Computed values

We ran HISS + one-dimensional multiphonon theory with HSE06 coupling on an oxygen divacancy (V_O–V_O) in monoclinic HfO₂ (on the O site with 3 Hf neighbours at a mean 2.08 Å and the O site with 3 Hf neighbours at a mean 2.08 Å, net spin 1 μB at charge +3 and 0 μB at charge +2) (remark: the pair isn't bound at some charges; from an extrapolated curve; other routes probably dominate; such values missed their lab check badly, and real capture can be far faster) and found that its σ_n(T = 300 K) for direct multiphonon capture of an electron at a defect of charge +3 is 3.8e-20 cm².

We ran rev-vdW-DF2 on HgI₂(cr) (layered structure, space group P42/nmc, 8 formula units per primitive cell) (remark: this method missed its lab check on differences between like compounds; melting and decomposition are ignored; this functional's sublimation energies depend on the pseudopotentials) and found that its log10 vapour pressure (Pa) at 25 °C is -2.0, its log10 vapour pressure (Pa) at 100 °C is 1.0, its log10 vapour pressure (Pa) at 150 °C is 2.4, its log10 vapour pressure (Pa) at 200 °C is 3.5 and its subl. temp. (VP = 1 mmHg) is 413 K.

When Ru incorporated on the In sublattice (Ru_In) in Al₃As₄In (P4̄3m, cubic) (an ordered alloy) is calculated with r2SCAN with HSE06 band edges (remark: less sure for a partly filled d or f shell; a charge may not be stable), the (-1/-2) defect level above the top of the valence band is 1.90 eV and the (-1/-2) defect level below the bottom of the conduction band is 0.26 eV.

We ran PBEsol (partly with r2SCAN force constants) + T-matrix on H incorporated on the As sublattice (H_As) in cubic AsB (F4̄3m, cubic) (neutral, H relaxed off the site) (remark: not checked against measurements; from a small supercell, whose images affect the defect strongly) and found that its lowest resonant phonon-scattering frequency, sharp or broad, from the scattering phase shifts is 6.7 THz.

We ran GGA-PBEsol on the band of the C-H stretch of CH bonded to two C and Hf (5 modes per cell) at the reacting site before the step O-H* + (O)2Hf(C5H5)(NMe2)* → (O)3Hf(C5H5)* + HNMe2 (earlier: HfCp(NMe2)3 binds at O-H and loses NMe2 as HNMe2, then the grafted group loses NMe2 as HNMe2 to another O-H) on amorphous SiO₂ surface carrying 4.1 × 10¹⁴ OH/cm² (1.5 nm² cell) (remark: one small patch, and a learned potential made the glass) and found that its avg. bond length (stretching bonds) is 1.092 Å.

When N on O's site next to Y on Ti's site in anatase TiO2 (I41/amd) (charge -1, spin 1/2, about C2v symmetry, nucleus: Ti with 5 O at 1.92 to 1.99 Å and 1 N at 1.97 Å, 1.97 Å from the atom with the most spin, mean of 2 alike) is calculated with HSE (remark: this charge is never the stable one), the ⁴⁷Ti hyperfine matrix eigenvalue with the smallest absolute value is 4.18 MHz, the intermediate-magnitude principal value of the ⁴⁷Ti hyperfine tensor is 4.97 MHz, the principal value of A(⁴⁷Ti) with the largest magnitude is 5.28 MHz and the core spin-polarisation contribution to the ⁴⁷Ti Fermi contact term is -1.62 MHz.

We ran RPBE on Ru substituting for Cu at the Σ5 (210)[001] symmetric tilt grain boundary in fcc Cu (one Ru atom per 0.14 nm² of boundary, pulled along its normal at 0 K with the lateral lattice held, 30-site bicrystal 3.6 Å across at its narrowest with boundaries 12 Å apart, strain counted from the clean bicrystal's length, tension positive) and found that its σ_n at ε = 18% is 15.7 GPa, its σ_n at ε = 21% is 16.5 GPa, its σ_n at ε = 24% is 16.9 GPa, its σ_n at ε = 27% is 17.0 GPa and its σ_n at ε = 27.75% is 17.0 GPa.

We ran harmonic transition-state theory on r2SCAN+rVV10//rev-vdW-DF2 on SiH₂I₂* → SiH₂I* + I* on the Si-terminated CoSi₂(111) surface with 3.4 acac/nm² preadsorbed (1.49 nm² cell, acac: acetylacetonate) (remark: the same calculation in rev-vdW-DF2 missed its lab check on clean surfaces' barriers; the layer has a lower arrangement that the search missed; the surface itself rearranges; counts from the reactant's rearranged layer; the top may be too high, as its layer is in a higher form than the reactant's; the barrier may be too low, as DFT didn't follow the whole path; a lower path may have been missed) and found that its log10(s_r) at 300 °C, with s_r the reactive sticking coefficient without blocking by the layer is -13.2.

We ran r2SCAN+rVV10 on tetragonal SrTiO₃(001) with TiO₂ termination, initially bare, after exchange of 0.8 O/nm², each for 2 F (1.21 nm² cell) and found that its mean QTAIM (Bader) atomic charge in the starting surface, surface Sr subsequently bonded to 1 added F is 1.62 e, its mean QTAIM (Bader) atomic charge of surface Sr in the modified surface, 1 added F attached is 1.63 e, its average initial length of the Sr–O back bonds left unbroken by the modification, for surface Sr atoms that bond to 1 added F is 2.697 Å and its mean bond distance from surface Sr carrying 1 added F to its back-bonded O neighbors, intact bonds, after modification is 2.699 Å.

We ran RPBE//rev-vdW-DF2 on the reaction CH3NCH* → CH2NCH* + H* on Si-terminated IrSi(011) (axes b < a < c) precovered with 7.6 Si per nm² (1.57 nm² cell) (remark: the surface itself rearranges) and found that its transition-state energy relative to the adsorbed reactant is 1.19 eV, its reverse E_a relative to isolated adsorbed products is 0.83 eV and its ΔE_TS relative to the clean surface (gas-phase reference for both) is -0.97 eV.

We ran optB88-vdW//rev-vdW-DF2 on the CH₃OH* → CH₂OH* + H* step on the (101̄5) facet of Ru precovered with 1.2 DMPD per nm² (1.69 nm² cell, dmpd: 2,4-dimethylpentadienyl) (remark: not checked against measurements) and found that its ΔE_rxn (species adsorbed separately) is -0.36 eV.

We ran r2SCAN+rVV10 on wurtzite ZnS with Ca on 8.33% of the cation sites (stress-free, one quasi-random Zn44Ca4S48 cell) (remark: not checked against measurements) and found that its longitudinal acoustic velocity along c (open circuit) is 5.45 km s⁻¹.

We ran r2SCAN on r2SCAN+rVV10 geometries on a surface Ti atom (bonded to 5 N, and to F of the adsorbate; 0.1 Å below the adsorbate-free surface's top heavy atom; one of 2 alike) beside intact adsorbed CF2 on clean TiN(100) surface (coverage 0.86 per nm²) and found that its Bader atomic charge q(Ti) in the electronic ground state is 1.84 e and its Bader charge of Ti with the core hole (hole charge included) is 1.46 e.

When the Pd interstitial (Pdᵢ) in ferroelectric LiNbO₃ (R3c, rhombohedral) is calculated with DD-RSH-CAM (remark: this charge state isn't settled), the shortest Pd–O separation, defect charge +6 is 1.92 Å.

When the aqueous equilibrium [MoO(OH)3(H2O)] + NO3⁻ + H⁺ ⇌ [MoO(NO3)(OH)2(H2O)2] (ligand, in any protonation state: nitrate) is calculated with PBE0-D3(BJ)/SMD//B3LYP-D4 with no outer waters and a literature proton hydration energy (remark: not checked against measurements, and ωB97M-V/SMD's mean absolute error on binding constants is 9.3 log units), the log10(K_eq) at T = 25 °C is -0.7.

When a Sn–Zn defect pair (Sn_In–Zn_In) in bixbyite In₂O₃ (charge +1, spin 1/2, on the In site with 6 O at a mean 2.19 Å and the In site with 6 O at a mean 2.19 Å, about C1 symmetry, nucleus: In with 6 O at 2.15 to 2.27 Å, 2.27 Å from the atom with the most spin) is calculated with PBEsol on HSE06 geometries (remark: a lower, rearranged state exists), the indium-115 quadrupole coupling constant eQV_zz/h is 155 MHz and the atomic spin population (Voronoi partitioning) is -0.004 electrons.

We ran r2SCAN+rVV10 on a Si atom (in C3H9OSi; bonded to O and 3 C) of reacted SiMe3(OH) (split into C3H9OSi (on Zr) and H (on O)) on clean monoclinic ZrO₂(1̄11) slab (coverage 0.75 per nm²) (remark: other products may be lower) and found that its r(Si-O) is 1.64 Å, its Si-C bond length (min) is 1.86 Å, its largest bond length d(Si–C) is 1.88 Å and its vertical offset Δz from the highest non-H atom of the pre-adsorption surface is 2.1 Å.

When an O vacancy with added 2 F near the interface of amorphous HfO2 on amorphous InGaZnO4 (2.0 Å into the amorphous InGaZnO4 from interface 2) is calculated with r²SCAN (remark: one site in one model; shallow levels aren't counted; the defect moves or rebonds away from this site), the energetically favored charge state with the Fermi level at the top of the valence band of amorphous InGaZnO₄ is 2 e and the q at E_F = E_CBM of amorphous InGaZnO₄ is 0.00 e.

When (001)-oriented polar orthorhombic Hf₀.₅Zr₀.₅O₂ (space group Pca2_1) between short-circuited titanium-terminated TiN(111) electrodes (8 cation planes thick, ordered alloy, rock-salt TiN strained to fit the film, abrupt single-domain model, polarization counted from cubic fluorite, polarized from bottom to top, with one added H atom between cation planes 2 and 3 from the bottom, one per 79 Å², neutral cell) is calculated with spin-polarized r2SCAN+rVV10 on geometries relaxed without spin (remark: not checked against measurements; the defect may be spread over several sites; the film became distorted at an interface), the formation energy of the added H, relative to H₂ at 0 K, uncorrected is 0.85 eV.

When a Ga atom (bonded to 5 O; 3.29 Å from the defect) at an O vacancy (charge +2; the missing O was bonded to 4 Zn; nearest metals Zn at 1.8 Å, Zn at 2.1 Å, Zn at 2.4 Å, Zn at 2.5 Å and Ga at 3.0 Å) in amorphous gallium-zinc oxide (1:1 Ga:Zn) is calculated with r²SCAN (remark: such values missed their lab check; a learned potential made the glass), the NQCC C_Q for Ga-71 is 6.3 MHz and the asymmetry parameter of the nuclear quadrupole interaction is 0.83.

We ran DD-r2SCAN on Na incorporated on the In sublattice (Na_In) in InP (net spin 1 μB at charge -1 and 0 μB at charge -2) and found that its (-1/-2) defect level above the top of the valence band is 0.56 eV and its (-1/-2) defect level below the bottom of the conduction band is 0.92 eV.

We ran rev-vdW-DF2//r2SCAN+rVV10 on the reaction GaCl3* + THF(g) → GaCl3(THF)* at a top Ga atom (originally bonded to 3 O) on clean (010) facet of β-Ga₂O₃ (1.37 nm² cell) (remark: not checked against measurements; a state may be metastable; the surface is metastable, as it has a lower form) and found that its energy of reaction for ligand uptake is -0.48 eV.

When the step along [010] on the (100) surface of Ni (Fm-3m) (unreconstructed, one layer high, from the vicinal (701) surface with terraces 12.1 Å wide) is calculated with r2SCAN+rVV10 on rescaled PBEsol geometries (remark: this method missed its lab check), the energy to form one repeat length of step edge is 379 meV and the ledge energy per unit length is 109.2 meV/Å.

We ran HSE on Co incorporated on the Al sublattice (Co_Al) in rhombohedral AlLaO₃ (net spin 1 μB at charge +1 and 0 μB at charge 0) and found that its total mass-weighted distortion ΔQ (+1/0) is 1.43 amu^½ Å and its maximum displacement of any atom between the q = +1 and q = 0 geometries is 0.05 Å.

When C trapped at a vacancy of W in NW (Pm3̄m, cubic) is calculated with r2SCAN+rVV10 on rescaled r2SCAN geometries (remark: not checked against measurements), the log10 of the vacancy-to-host-atom ratio at which half of the carbon is trapped at 100 °C is -15.4, the log10 of the vacancy-to-host-atom ratio at which half of the carbon is trapped at 400 °C is -9.0 and the log10 of the vacancy-to-host-atom ratio at which half of the carbon is trapped at 800 °C is -6.0.

When the reaction TiI4* → TiI3* + I* on Si-terminated C54-TiSi2(111) precovered with 8.8 CH3 per nm² (1.36 nm² cell) is calculated with harmonic transition-state theory on rev-vdW-DF2 (remark: this method missed its lab check on clean surfaces' barriers; the surface itself rearranges; the layer rearranges into a higher form than its reference, and a lower one may exist; may include a further rebuilding of the surface; may be too fast, as any rise to the separated fragments isn't counted), the 200 °C forward rate constant, log10(k/s⁻¹) is -2.7, the 300 °C forward rate constant, log10(k/s⁻¹) is -0.1, the 400 °C forward rate constant, log10(k/s⁻¹) is 1.7 and the log10(s_r) at 300 °C, with s_r the reactive sticking coefficient without blocking by the layer is -12.3.

We ran r2SCAN-D4//ωB97X-D3(BJ) on the reactant complex of the gas-phase ligand exchange Sb(N(CH3)2)3 + Zn(C2H5)2 → Sb(N(CH3)2)2(C2H5) + Zn(N(CH3)2)(C2H5) (singlet) (remark: not checked against measurements) and found that its 298 K enthalpy referenced to the isolated reactants is -51.9 kJ mol⁻¹.

We ran r²SCAN on an O vacancy with added 2 H near the interface of amorphous HfO₂ on amorphous SiO₂ (model 2) (0.3 Å into the amorphous HfO2 from interface 1) (remark: one site in one model; not checked against measurements) and found that its binding energy relative to 2 separated H interstitials 3.9 Å deep in amorphous SiO₂ (positive for binding), with the Fermi level at the a-HfO₂ CBM is -0.61 eV.

When the aqueous oxidation of the Si-Sb bond of Si(OH)3-SbH2 (a cluster model of antimony-doped silicon) by peracetic acid (3 further explicit waters, etchant at 1 mol/L, one-step oxidation) is calculated with ωB97M-V/SMD//B3LYP-D4 (remark: this method missed its lab check), the ΔG‡ at 25 °C (maximum rise in G from the reactants or any prior minimum) is 74.1 kJ mol⁻¹, the log10 of the Eyring rate constant per bond (s⁻¹) at 25 °C and 1 M etchant is -0.2 and the base-10 logarithm of the second-order rate constant per bond in L/(mol·s) from the Eyring equation at 25 °C and infinite dilution is -0.2.

When a Hf–Y defect pair (Hf_Al–Y_Al) in AlN (charge -1, spin 1, about Cs symmetry, nucleus: Al with 4 N at 1.88 to 1.90 Å, 5.44 Å from the atom with the most spin, mean of 2 alike) is calculated with DD-PBE0 on HSE06 geometries (remark: the isotropic part lacks core polarization), the ²⁷Al isotropic hyperfine coupling constant is 7.27 MHz and the axial part b of the aluminum-27 hyperfine interaction (A∥ = A_iso + 2b) is 0.43 MHz.

We ran r2SCAN ΔSCF on a C–Ga defect pair (C_O–Ga_Hf) in HfO₄Zr (Pc, monoclinic) (polar orthorhombic phase, Hf and Zr in alternate (001) planes, charge -3, on the O site with 2 Hf at 2.12 to 2.24 Å and 2 Zr at 2.15 to 2.26 Å, atom: C with 1 Ga at 1.94 Å, 2 Zr at 2.15 to 2.19 Å and 1 Hf at 2.18 Å, part of the defect) (remark: such values missed their lab check) and found that its C 1s core-level binding energy shift relative to substitutional C on the O site in charge state -2 is 0.24 eV, its initial-state contribution to the C 1s core-level shift relative to substitutional C on the O site in charge state -2 is 0.32 eV and its final-state contribution to the C 1s core-level shift relative to C on the O site in charge state -2 is -0.08 eV.

When gaseous Co(acac)(CO) (name: (acetylacetonato)(carbonyl)cobalt) is calculated with ωB97M-V//ωB97X-D3(BJ) (remark: spin-contaminated), the contribution of cobalt 3d atomic orbitals to the molecular orbital holding the excess electron in the relaxed anion is 67 %, the contribution of cobalt 4s atomic orbitals to the molecular orbital holding the excess electron in the relaxed anion is 24 % and the root-mean-square orbital radius r_rms of the excess electron (relaxed anion) is 1.4 Å.